1. scheelite zirconium orthogermanate: r2SCAN meta-GGA lattice parameter a 4.873 Å, unit-cell edge length c 10.59 Å [experiment: a = 4.87, c = 10.57 Å (scheelite type)]